DFT results

optB88-vdW run on InGa3S4 (space group P3m1), Cd substituting for In, 1 in 4 (remark: doubtful) finished: net spin moment of the cell = 0.000 μB, largest spin moment on one atom = 0.000 μB
PBE+D3(BJ) run on (0001)-oriented hexagonal close-packed Zn surface, thickness t = 7.4 Å finished: surface energy = 0.7 J/m² [measured: surface energy 0.575 J/m² (hcp, single crystal, (0001) face, cleavage)]